Computed values

| Formula | Symmetry | System | Method | Remark | Result |
|---|---|---|---|---|---|
| ZnInGaO4 | R3m | V on Ga's site, ordered model, charge +2, no free-carrier scattering, averaged over directions | r2SCAN + T-matrix and Boltzmann transport | this method missed its lab check on dopants that give free carriers; the defect's scattering is probably a little low; the real, disordered material conducts heat much less well | defect concentration for a 10% reduction in lattice thermal conductivity at room temperature 1.2e+20 cm^-3 |
| Si | - | complex formed by interstitial N and interstitial C, charge 0, spin 1/2, about Cs symmetry, nucleus: Si with 1 C at 1.79 Å and 3 Si at 2.33 to 2.39 Å, 1.79 Å from the atom with the most spin | DD-PBE0 on HSE06 geometries | - | Voronoi atomic spin population ρ 0.020 electrons |
| a Si vacancy near the interface of Si4O5N2 on Si(001) | - | 8.9 Å into the Si from interface 2, at a site bonded to 4 Si | HSE | one site in one model; one charge is only metastable; a nearby site is lower; a lower state of another sort isn't counted; this method missed its lab check | vertical transition level relative to the Si valence band maximum, q = +2 → +1 0.01 eV; reorganization energy in the final charge state, q = +2 → +1 0.08 eV; vertical transition level relative to the Si valence band maximum, q = +1 → +2 -0.18 eV; reorganization energy in the final charge state, q = +1 → +2 0.12 eV; configuration coordinate displacement ΔQ for the +2/+1 transition 2.3 amu^½ Å |
| GaAs | - | B diffusing interstitially, path: the lowest for long-range travel, charge +1 | r²SCAN | a rival form or path lies close; this method missed its lab check | ΔV$_{m}$ (> 0 if the migration barrier rises under compression) 1.8 Å³; lowest slope of migration energy vs. tensile biaxial strain in the (001) plane among hop orientations -51 meV/%; dE_m/dε for in-plane biaxial strain, (001) plane (ε > 0 in tension, max. over orientations) 76 meV/%; lowest (signed) strain coefficient of the migration energy among orientations, under uniaxial tension along [110] -68 meV/%; max. dE_m/dε over orientations (uniaxial stress ∥ [110], tensile ε > 0) 51 meV/% |
| initially bare monoclinic HfO2(-111), after replacing 6.9 O per nm² by 2 Cl each | - | 1.31 nm² cell | r2SCAN+rVV10 | a rebuilt layer, which a real surface needn't reach | E$_{HOMO}$ of the slab's top half (vs. vacuum level) -8.31 eV; vacuum-referenced CBM projected on the upper half of the slab -4.66 eV |
| SiF4 adsorbed on bare cubic TaN(100), distorted | - | coverage 0.65 per nm², intact | rev-vdW-DF2 | the same calculation in r2SCAN+rVV10 missed its lab check; partly dissociated, with a bond stretched by over 18%; the thin slab distorts; the surface is metastable, as it has a lower form | E$_{ad}$ (negative values indicate attraction to the surface) -1.67 eV |
| gaseous OsOCl3 | - | name: trichlorooxoosmium | ωB97M-V//ωB97X-D3(BJ) | - | ground state multiplicity M 2 |
| NiAl(110) with 9.7 F per nm² on its terrace | - | etch step *NiF + *F → NiF2(g) (the Ni is an adatom, and takes F from the terrace), 0.92 nm² slab cell | RPBE//r2SCAN+rVV10 | not checked against measurements; its electronic state is in doubt; other bonds change too | reaction energy to the adsorbed products, before desorption -0.78 eV |
| reaction RuCp(CO)2* → RuCp(CO)* + CO* on Ru(10-15) | - | - | harmonic transition-state theory on optB88-vdW//rev-vdW-DF2 | the same calculation in rev-vdW-DF2 missed its lab check on barriers | log10(k$_{1}$/s⁻¹), forward step, T = 200 °C 12.0; log10(k$_{1}$/s⁻¹), forward step, T = 300 °C 12.1; log10(k$_{1}$/s⁻¹), forward step, T = 400 °C 12.2; common logarithm of the rate constant of the back reaction in s⁻¹ per site, at 300 °C and unit coverages 8.3 |
| 4H-SiC | P6$_{3}$mc | complex formed by interstitial H and Cl at the C position, minimum-energy configuration at every charge state | HSE | its two charges lie on unlike sites or axes; not checked against measurements | (+1/0) level relative to the valence band maximum 2.56 eV; pressure coefficient of the (+1/0) charge transition level with respect to the valence band edge 4 meV/GPa; d(E$_{C}$ − E$_{T}$)/dp, +1/0 level -2 meV/GPa |
| non-crystalline In–Ga–Zn oxide with [In]:[Ga]:[Zn] = 3:1:2 | - | O atom (bonded to 3 In and 1 Zn; 3.91 Å from the defect) at interstitial H (charge -1; as a hydroxyl; nearest metals Ga at 2.3 Å, In at 2.7 Å, In at 2.7 Å, Zn at 3.1 Å and In at 3.2 Å) | r²SCAN | such values missed their lab check; a learned potential made the glass; metals trap two of the electrons, and in HSE06 such forms are almost never as stable as charge +1; includes a lasting rearrangement of the glass | oxygen-17 quadrupolar coupling C_Q -1.72 MHz; asymmetry parameter η of the electric field gradient tensor 0.62 |
| O_i defect in amorphous In-Ga-Zn oxide, cation ratio In:Ga:Zn = 3:2:1 | - | at a site where it rests at charge 0 as a peroxide ion, with O bonded to In at 2.13 Å, and O bonded to In at 2.26 Å, In at 2.36 Å, In at 2.37 Å, Fermi level at the conduction band minimum, against ½O2 | DD-PBE0 | a learned potential made the glass; not checked against measurements, and a related check on crystals missed; one site in one model | E^f (q = 0) 0.54 eV; E^f (q = -2) -1.41 eV |
| gaseous Mo(C4H6)(CO)3 | - | name: (butadiene)tricarbonylmolybdenum | ωB97M-V without VV10//ωB97X-D3(BJ) | not checked against measurements | static electronic polarizability (α$_{xx}$ + α$_{yy}$ + α$_{zz}$)/3 20.9 Å³ |
| PtO(acac) on Pt(111) | - | acac: acetylacetonate | rev-vdW-DF2 | this method missed its lab check | formation energy w.r.t. Pt(s) + CH$_{4}$(g) + H$_{2}$O(g) + H$_{2}$(g) 6.57 eV |
| manganese segregated at the Cu(111)∥W(110) coincidence interface | - | solute coverage 1 atom per 1.11 nm², 10:8 coincidence cell, 5.3° rotation, W strained -0.3% and -2.3% | r²SCAN | not checked against measurements; an idealized interface, with no sites tried inside the W | segregation energy at the most stable site, relative to a substitutional site in bulk Cu (negative = favorable segregation) -0.14 eV |
| gas-phase reaction Si(CH3)3(NHSi(CH3)3) + SiH(OSiH3)3 → SiH(CH3)3 + Si(CH3)3(NHSi(OSiH3)3) | - | second reactant: a molecular model of a hydride; surface modeled: silica | transition-state theory with Eckart tunneling on ωB97M-V//ωB97X-D3(BJ) | not checked against measurements | log₁₀[k$_{∞}$(100 °C)/(cm³ molec⁻¹ s⁻¹)] -36.2; log₁₀[k$_{∞}$(200 °C)/(cm³ molec⁻¹ s⁻¹)] -32.3; log₁₀[k$_{∞}$(300 °C)/(cm³ molec⁻¹ s⁻¹)] -29.8; log₁₀[k$_{∞}$(400 °C)/(cm³ molec⁻¹ s⁻¹)] -27.9 |
| the gas-phase dissociative electron attachment e⁻ + RuH2(CO) → RuH(CO) + H⁻ | - | - | r2SCAN-D4//ωB97X-D3(BJ) | not checked against measurements | E$_{th}$ (thermochemical, 0 K) 2.25 eV |
| amorphous In-Ga-Zn oxide (In:Ga:Zn = 2:1:3) | - | O atom (bonded to 3 In and 1 Zn; 2.68 Å from the defect) at an O vacancy (charge 0; the missing O was bonded to 1 In and 2 Zn; nearest metals In at 1.2 Å, Zn at 2.3 Å, Zn at 2.4 Å, In at 3.0 Å and Zn at 3.1 Å) | LAK on r2SCAN geometries | such values missed their lab check; a learned potential made the glass; includes a lasting rearrangement of the glass | oxygen-17 quadrupolar coupling C_Q 3.02 MHz |
| ZrSi$_{2}$ | Cmcm | hop of a host Zr atom into an adjacent Zr vacancy, migration path of 3.67 Å, initial-to-final site vector (0, 0, -1) in crystal coordinates | GGA-PBEsol | not checked against measurements | migration barrier 5.41 eV |
| non-crystalline In–Ga–Zn oxide with [In]:[Ga]:[Zn] = 5:1:6 | - | O atom (neighbours Zn at 1.95 Å (which has 4 O), Zn at 2.06 Å (4 O), In at 2.14 Å (4 O), In at 2.24 Å (6 O); 2.94 Å from the defect) at an O vacancy (charge +1; the missing O was bonded to 2 In and 1 Ga; nearest metals Ga at 1.6 Å, In at 2.0 Å, Zn at 3.2 Å, Zn at 3.3 Å and In at 3.3 Å) | r²SCAN | not checked against measurements; a learned potential made the glass; this form is never the stable one in HSE06 | ¹⁷O isotropic hyperfine coupling constant -21.7 MHz; ¹⁷O HFC tensor principal value of least magnitude -10.4 MHz; ¹⁷O hyperfine principal value (intermediate in magnitude) -10.5 MHz; largest-magnitude ¹⁷O A-tensor principal component -44.1 MHz |
| amorphous indium zinc oxide with an atomic In:Zn ratio of 1:3 | - | Zn atom (bonded to 4 O; 3.43 Å from the defect) at an O vacancy holding one H (charge -1; as H on metal; the missing O was bonded to 4 Zn; nearest metals Zn at 1.3 Å, Zn at 1.7 Å, Zn at 1.7 Å, Zn at 2.8 Å and In at 3.3 Å) | HSE06 on r2SCAN geometries | such values missed their lab check; a learned potential made the glass; it may ionize in a larger cell; metals trap two of the electrons, and in HSE06 such forms are almost never as stable as charge +1; includes a lasting rearrangement of the glass | ⁶⁷Zn quadrupolar coupling constant C_Q 26.9 MHz |
| monoclinic Ga$_{2}$O$_{3}$ | - | N at the O position, charge 0, spin 1/2, on the O site with 3 Ga at a mean 1.87 Å, about Cs symmetry, nucleus: O with 3 Ga at 1.85 to 1.96 Å, 2.68 Å from the atom with the most spin | r2SCAN on HSE06 geometries | in a test radical the isotropic part was over 25% off the all-electron value | isotropic ¹⁷O hyperfine constant A$_{iso}$ -22.8 MHz; oxygen-17 anisotropic hyperfine constant b, defined by A∥ = a + 2b -10.4 MHz |
| AlN(10-10), with one NH2 on each top Al and one H on each top N | - | reaction N-AlMeCl* + H → N-AlCl(CH2)* + H2 (hydrogen abstraction by a radical; following N-H* + AlMe2Cl → N-AlMeCl* + CH4; the grafted Al is bonded to one N and one NH2 of the surface), 0.93 nm² cell | rev-vdW-DF2//r2SCAN+rVV10 | not checked against measurements | barrier height ΔE‡ referenced to the adsorbed reactant state 0.23 eV; energy of the transition state with respect to the infinitely separated reactants 0.02 eV; transition-state energy relative to the adsorbed products 0.37 eV; maximum rise in energy from any state to a later one on the full reaction and desorption profile 0.23 eV |
| polar orthorhombic (Pca21) ZrO$_{2}$ with Al on 6.25% of the cation sites and compensating vacancies on 1.56% of the O sites | - | Zr$_{30}$Al$_{2}$O$_{63}$ SQS (one configuration), (001) film strained biaxially by -2%, collective polarization reversal, anions crossing the cation planes, Pbcm-mediated | r²SCAN | the same calculation in r2SCAN+rVV10 missed its lab check; real films switch at far lower fields | homogeneous-switching coercive field from the path's steepest slope, forward 16.0 MV/cm; homogeneous-switching coercive field from the path's steepest slope, backward 12.4 MV/cm |
| alpha-Al$_{2}$O$_{3}$ | R$\bar{3}$c | interstitial Si, defect charge +4, concentration 1e20 cm⁻³, carrier-phonon scattering not included | r2SCAN + T-matrix and Boltzmann transport | this method missed its lab check on dopants that give free carriers; the defect's scattering is probably a little low | average inverse phonon lifetime due to defects at 2 THz 2.8 ns⁻¹; average inverse phonon lifetime due to defects at 3 THz 14 ns⁻¹; average inverse phonon lifetime due to defects at 4 THz 47 ns⁻¹; average inverse phonon lifetime due to defects at 6 THz 340 ns⁻¹; average inverse phonon lifetime due to defects at 8 THz 260 ns⁻¹; average inverse phonon lifetime due to defects at 12 THz 280 ns⁻¹ |
| gaseous GeOI2 | - | name: diiodooxogermanium | B2GP-PLYP-D3(BJ)//ωB97X-D3(BJ) | not checked against measurements; probably a little low, as the bonds to iodine come out too short | vertical first electron affinity 1.42 eV; vertical detachment energy of the anion 3.33 eV |
| Ge | Fd$\bar{3}$m | In substituting for Ge at an intrinsic stacking fault (ISF) on (111), q = -1, with respect to the same defect in the bulk | PBEsol on rescaled r2SCAN geometries (VASP) | not checked against measurements | E$_{seg}$ (hexagonal stacking, 0.4 Å from the fault midplane) -0.023 eV; E$_{seg}$ (hexagonal stacking, 2.9 Å from the fault midplane) -0.020 eV |
| one Kr atom on free-standing monolayer h-BN with a ten-atom hole (two fused rings) whose 8 rim atoms each carry one H | - | the relaxed defect's two sides differ, and one is called the upper, in its physisorption well on the upper side | r2SCAN+rVV10 | - | M$_{tot}$ (spin) 0.00 μB |
| the reaction TiCl4(g) + 2 Si2H6(g) → TiSi2(s) + 2 SiCl2(g) + 6 H2(g) | - | - | RPBE//rev-vdW-DF2 | this method missed its lab check, putting depositions too far uphill | ΔE$_{rxn}$ (electronic) 2.70 eV; thermodynamic driving force as ΔG of reaction at 200 °C, each gas at 1 bar -0.29 eV; thermodynamic driving force as ΔG of reaction at 300 °C, each gas at 1 bar -0.85 eV; thermodynamic driving force as ΔG of reaction at 400 °C, each gas at 1 bar -1.41 eV |
| amorphous-phase AlOF | - | reaction Al(NMe2)2* + F* + HNMe2(g) → Al(NMe2)3* + HF(g) at a top Al atom (originally bonded to 4 F and 2 O), restructured surface, 1.39 nm² supercell | ωB97M-V//r2SCAN+rVV10 | not checked against measurements; a state may be metastable; one site of one small amorphous model | ligand-uptake reaction energy 2.95 eV |
| *SiH$_{2}$I → *SiHI + *H on the Co/Si-terminated CoSi(100) facet | - | - | rev-vdW-DF2 | - | silicon-hydrogen distance in the activated complex (bond being broken) 2.35 Å; magnitude of the imaginary vibrational wavenumber at the saddle point, slab kept rigid 303 1/cm; q$_{ads}$(TS), net Bader charge 0.07 e; change in forward activation energy on including zero-point energy -0.05 eV |
| clean Cu(111) surface | - | reaction [C2H3O2]* + HfI4 → I* + [C2H3O2]HfI3* at a full inhibitor layer of acetic acid (bound by AcOH → C2H3O2* + ½ H2; 6.7 per nm²), A = 1.48 nm², P = 10 Pa | transition-state theory on optB88-vdW//r2SCAN+rVV10 | not checked against measurements; a product has no bond to the surface, and might desorb; the top may be a constrained point on the way into the layer; with estimated vibrations | log10(k$_{rev}$/s⁻¹) at 250 °C -1.2 |